Computed values

Within r²SCAN, the barium–copper complex (Ba_Hf–Cu_i) in monoclinic hafnium oxide [P21/c, monoclinic] (in the q = -1 charge state) is found to have an O Bader charge (one atom, 1.7 Å from the defect center) of -1.27 e, an O Bader charge (one atom, 1.8 Å from the defect center) of -1.28 e, an O Bader charge (one atom, 2.4 Å from the defect center) of -1.29 e, an O Bader charge (one atom, 2.7 Å from the defect center) of -1.35 e, a Hf Bader charge (one atom, 2.7 Å from the defect center) of 2.59 e and an O Bader charge (one atom, 2.8 Å from the defect center) of -1.35 e.

A surface O atom (bonded to H and Si, and to Mo of the adsorbate; donating an H bond to O; 3.0 Å below the adsorbate-free surface's top heavy atom) beside intact adsorbed MoF6 on amorphous SiO2 with 2.1 OSiMe3 and 2.1 OH per nm² (coverage 0.69 per nm²) was studied in r2SCAN on r2SCAN+rVV10 geometries (remark: one small patch, and a learned potential made the glass; the surface is metastable, as it has a lower form; at best metastable, as a reacted form is lower), where its O Bader charge (ground state) equals -1.44 e and its final-state Bader charge of O, including the core-hole charge equals -0.88 e.